Calculated properties

chalcopyrite silver aluminum telluride, Li$_{\mathrm{Ag}}$, 1 of 8 replaced; DD-r²SCANH; theoretical maximum gap around the Fermi energy 2.523 eV; theoretical energy gap between occupied and unoccupied states 2.523 eV; vs lab value: undoped AgAlTe2 (chalcopyrite, I-42d): band gap = 2.35 eV
La$_2$NbO$_5$ (space group I4/m); r²SCAN0; theoretical maximum gap around the Fermi energy 3.627 eV; theoretical energy gap between occupied and unoccupied states 3.627 eV
BaSe$_2$Zn (space group P4$_2$/m), Ga$_{\mathrm{Zn}}$, 1 of 8 replaced; HSE12; theoretical maximum gap around the Fermi energy 2.142 eV; theoretical energy gap between occupied and unoccupied states 0.626 eV; M$_{tot}$ per cell 1 Bohr magnetons; maximum site-projected spin moment 0.210 Bohr magnetons
K2Li3I5 (space group C2/m); WC; theoretical maximum gap around the Fermi energy 3.796 eV; theoretical energy gap between occupied and unoccupied states 3.796 eV
AgCl$_2$K$_5$O$_2$ (space group Cmmm), neutral Vac$_{\mathrm{K}}$ (13-fold site), 30-atom supercell; mBEEF; theoretical maximum gap around the Fermi energy 2.564 eV; theoretical energy gap between occupied and unoccupied states 0.015 eV
Sb4STe5 (space group Pm); HSE06+D3(BJ); theoretical maximum gap around the Fermi energy 0.346 eV; theoretical energy gap between occupied and unoccupied states 0.346 eV
ordered GaAs$_{0.625}$Sb$_{0.375}$ (space group P-4), neutral Ga$_{\mathrm{Sb}}$ (site 1 of 2), 32-atom supercell; HSE06; theoretical maximum gap around the Fermi energy 0.525 eV; theoretical energy gap between occupied and unoccupied states 0.000 eV
Ge5Si (space group P2/m), B substituting for Si, 1 in 8; r²SCAN; theoretical maximum gap around the Fermi energy 0.523 eV; theoretical energy gap between occupied and unoccupied states 0.000 eV